Mn₃SiGe (space group No. 166) was studied in r2SCAN, where its average DOS within approximately ±0.4 eV of the Fermi level equals 0.561 states/eV per atom, its spin polarisation near the Fermi level equals -43.30 %, its maximum local spin moment equals 2.767 Bohr magnetons and its formation energy referenced to the R3̄m phases of Mn₃Ge₂ and Mn₃Si₂ equals -3.357 meV atom⁻¹.